{"formula": "amorphous Si₃N₄ with surface densities of 4.3 NH₂ and 4.3 NH per nm²", "case": "HfCl4 adsorbed on a full inhibitor layer of benzenethiol (bound by PhSH + NH2* → C6H5S* + NH3; 3.4 per nm²), 1.16 nm² cell", "xc": "r2SCAN+rVV10", "remark": "one patch of a glass that a learned potential made; the slab has a lower form", "shortest distance from the molecule's Hf to an inhibitor's C [Å]": 3.42, "height of the precursor's Hf above the undisturbed layer's top heavy atom [Å]": 1.3, "net Bader charge of the adsorbed molecule [e]": -0.02}